First-principles data

Crystal  Space group  System  Functional  Result
Ce₂Cs₂S₆Ti  C2/m  -  r2SCAN+rVV10  magnetic moment 0.18 μB per atom
MgV4Rh5  P4/mmm  -  r²SCAN  largest local spin moment inside an integration sphere 1.02 Bohr magnetons
MnN₄Pu₂Sr  Cmcm  -  r²SCAN  calculated band gap 0.43 eV
IrPd₃  I4/mmm  -  r²SCAN  optical reflectivity R at 450 nm 74 %; optical reflectivity R at 550 nm 77 %; optical reflectivity R at 633 nm 78 %; optical reflectivity R at 650 nm 78 %
TiV3W2  P-3m1  -  r²SCAN  elastic stiffness constant C11 333 GPa; elastic stiffness constant C12 155 GPa; elastic stiffness constant C13 161 GPa; elastic stiffness constant C33 328 GPa; elastic stiffness constant C44 79.9 GPa; elastic stiffness constant C14 -0.6 GPa
Hf2RhIr  Cmcm  193Ir Mössbauer spectrum  r²SCAN  Ir IS vs. Ir metal 1.16 mm/s
CeInSe₂  R-3m  -  r2SCAN+rVV10  electron eff. mass (ab plane) 12 m₀; effective mass of electrons along the crystallographic c axis 18 m₀
EuOs₂P₂  I4/mmm  -  HSE  calculated band gap 0.00 eV